We ran DFT (r2SCAN) on Sc on Al's site in Ga7AlAs8 (space group F-43m) (an ordered alloy) and found that its distance from the Sc atom to its nearest neighbour, As (charge 0) is 2.59 Å and its displacement of the Sc atom from the lattice site (charge 0) is 0.08 Å.